Computed values

| crystal | space group | functional | result |
|---|---|---|---|
| LaSeO3Cl | P21/m | DFT (PBEsol) | formation enthalpy -2.06 eV atom⁻¹ |
| ClI5Rb2Zr | I4mm, tetragonal | DFT (PBEsol) | V/N 40.0 Å^3/atom |
| TiPdGe | P-6m2 | DFT (PBEsol) | lowest q = 0 optical phonon frequency ν_opt (minus sign if imaginary) 88.65 1/cm; phonon contribution to the basal-plane electrical resistivity at room temperature 46.73 uOhm cm; c-axis resistivity due to electron-phonon scattering at room temperature 15.24 uOhm cm; electron-phonon coupling constant λ 0.270; electron mean free path at room temperature 6.801 nm |
| Mo2PtRh | Pmm2 | DFT (PBEsol) | bulk resistivity at room temperature 10.5 uOhm cm |